La4Cs4SeS3Te4 (R3m, rhombohedral)
functional: r2SCAN+D4
heat of formation: -1.96 eV/atom

InGaBP3 (Cm)
functional: PBEsol
heat of formation: -0.18 eV/atom

MoVSeTe3 (C2/m, monoclinic)
functional: r2SCAN+rVV10
remark: doubtful: it includes the strain energy of another functional's geometry
heat of formation: -0.39 eV/atom

tantalum niobium vanadium carbide (TaNb2VC2) (P3m1, trigonal)
functional: r2SCAN+SOC
remark: doubtful: it includes the strain energy of another functional's geometry
heat of formation: -0.60 eV/atom

InAl2NAs2 (Cm, monoclinic)
functional: r2SCAN+D3(BJ)
heat of formation: -0.53 eV/atom

LaMo2Si2C (P4/mmm)
functional: OFR2
heat of formation: -0.54 eV/atom

W-Pd-Ir compound W6PdIr (Pm-3, cubic)
functional: PBEsol
heat of formation: 0.08 eV/atom

Mg3Zn2SSe4 (C2, monoclinic)
functional: PBEsol
heat of formation: -1.02 eV/atom